DFT results

an adlayer of (CH3)3CN on Mo(110) (1.12 nm² cell) was studied in r2SCAN+rVV10//rev-vdW-DF2 (remark: not checked against measurements), where its adlayer energy of formation normalized per adsorbate, 0.9 adsorbates per nm², reference gases CH₄, NH₃ and H₂ equals 0.88 eV, its adlayer energy of formation normalized per adsorbate, 1.8 adsorbates per nm², reference gases CH₄, NH₃ and H₂ equals 0.87 eV, its adlayer energy of formation normalized per adsorbate, 2.7 adsorbates per nm², reference gases CH₄, NH₃ and H₂ equals 0.97 eV and its adlayer energy of formation normalized per adsorbate, 3.6 adsorbates per nm², reference gases CH₄, NH₃ and H₂ equals 1.00 eV.